Simulation summary

1. CuMnBr4 (copper manganese bromide) (I-4): HSE calculated least direct gap 2.08 eV, density 3.54 g/cm³